Calculated properties

Within LDA+U, CdZnSi2As4 (#82) is found to have a calculated band gap of 0.97 eV.

Within HISS, IrPd3As8 (0001) (#148) (10.4 Å film) is found to have a calculated band gap of 0.00 eV.

Gd3Ni3AlGa2 (#38) was studied in PBEsol, where its calculated band gap equals 0.00 eV.

Within HSE03, Ag3Cu (110) (#123) (6.0 Å film) is found to have a calculated band gap of 0.00 eV.

Within HSE06, Mn2CoNi (#12) is found to have a calculated band gap of 0.00 eV.

Within HSE06, SrCu2Se2 (11-20) (#164) (8.2 Å film) is found to have a calculated band gap of 1.87 eV.

Within HSE06, the (010) surface of RbHgF2Br (P21/m) (7.3 Å film) is found to have a calculated band gap of 3.98 eV.

ordered K0.5Na0.5H (#123) was studied in GW (G0W0 from PBE), where its calculated band gap equals 4.66 eV.

The (010) surface of RbKS (Pnma) (9.9 Å film) was studied in r2SCAN+D4+SOC, where its calculated band gap equals 2.19 eV.

Within r2SCAN, K2HOCl (010) (#11) (8.3 Å film) is found to have a calculated band gap of 4.19 eV.

Within r2SCAN, LiScPdSn (#216) is found to have a calculated band gap of 0.48 eV.

A (001)-cut slab of Ni2PtF8 (about 8 Å thick (on the ordered crystal's own axes), with Cl for the outermost F) was studied in HSE06, where its calculated band gap equals 3.29 eV.

Within HSE06@PBE, CdZn5Te6 (#8) is found to have a calculated band gap of 1.88 eV.

Within HSE06, La2NiTiO6 (11-20) (#148) (11.1 Å film) (remark: not the ground state) is found to have a calculated band gap of 3.98 eV.

Rb3KZn2Sn2 (Pm) was studied in r2SCAN, where its calculated band gap equals 0.59 eV.

Within HSE06, Sc2Mo2BC2 (#1) is found to have a calculated band gap of 0.00 eV.

TaCoNiSi3 (11-20) (#160) (7.7 Å film) was studied in LDA, where its calculated band gap equals 0.00 eV.

NaAlPH (#36) was studied in mTASK, where its calculated band gap equals 3.99 eV.

Within HISS, CdSiPAs (010) (#9) (12.2 Å film) is found to have a calculated band gap of 1.83 eV.

Within HSE06, TaCu5 (101) (#123) (10.5 Å film) is found to have a calculated band gap of 0.00 eV.

Within rMS-RPBEl, Hf2CoN2 (001) (#139) (5.8 Å film) is found to have a calculated band gap of 0.00 eV.

Within HSE06, Zn5Te2SSe2 (#1) is found to have a calculated band gap of 2.43 eV.

Within HSE06, Ag2GeSbS4 (110) (#31) (10.3 Å film) is found to have a calculated band gap of 2.13 eV.

FrLuS2 (R-3m) was studied in sX-LDA, where its calculated band gap equals 2.56 eV.

Rb2NiCl5 (100) (#107) (7.0 Å film) was studied in HISS, where its calculated band gap equals 2.21 eV.

A (110)-cut slab of OsAl (about 11 Å thick, with Ru for the outermost Os) was studied in HSE06, where its calculated band gap equals 0.00 eV.

Pb2Ti3O8 (#12) was studied in HISS, where its calculated band gap equals 3.68 eV.

Within optB86b-vdW, Sr2AgBi (110) (#225) (8.4 Å film) is found to have a calculated band gap of 0.00 eV.

Li6AsBi (#38) was studied in HSE06, where its calculated band gap equals 0.69 eV.

Within HSE06, La2InGe (010) (#38) (6.9 Å film) is found to have a calculated band gap of 0.00 eV.

The (111) surface of RhIn2 (Fm-3m) (14.5 Å film) was studied in PBEsol, where its calculated band gap equals 0.00 eV.

Within revTPSS, AuGaS2 (#72) is found to have a calculated band gap of 0.88 eV.